{"compound": "Sc2YAlN4", "space_group": "Cm", "method": "PET-OMat-S (machine-learned potential)", "volume [Å³/atom]": 11.7}
{"compound": "TlCl", "space_group": "Fm-3m", "method": "r²SCAN+SOC", "longitudinal speed of sound in a polycrystal [km/s]": 2.274, "transverse speed of sound in a polycrystal [km/s]": 1.058, "elastic Debye temperature [K]": 110.5, "measured": "TlCl (CsCl type, Pm-3m): longitudinal speed of sound 2.271 km/s (298 K, Hill average from single-crystal constants, ultrasonic pulse), transverse speed of sound 1.159 km/s (298 K, Hill average from single-crystal constants, ultrasonic pulse), Debye temperature 125.6 K (300 K, from elastic constants, Hill average from single-crystal constants)"}
{"compound": "WVS3Se", "space_group": "P3m1", "method": "r²SCAN+D3(BJ)-ATM", "density of states within about 0.2 eV of the Fermi level [states/eV per atom]": 0.167, "spin polarisation near the Fermi level [%]": -56.12, "largest spin moment on one atom [μB]": 0.888}
{"compound": "CdSnO3", "space_group": "C2/m, #12", "system": "biaxial ε∥ = -0.8%, (100) plane", "method": "DFT (PBEsol)", "volume [Å³/atom]": 13.6}